DFT results

BN [No. 216], point defect Ni_B, charge +1, spin 1, about Cs symmetry, nucleus: B with 4 N at 1.55 to 1.56 Å, 2.63 Å from the atom with the most spin, mean of 3 alike | DD-PBE0 on HSE06 geometries | isotropic hyperfine parameter a for ¹¹B 3.31 MHz | dipolar hyperfine coupling T of ¹¹B (A∥ = a_iso + 2T) 0.96 MHz | ¹¹B quadrupolar coupling constant CQ 0.49 MHz | integrated spin magnetization in the atom's Voronoi volume 0.005 electrons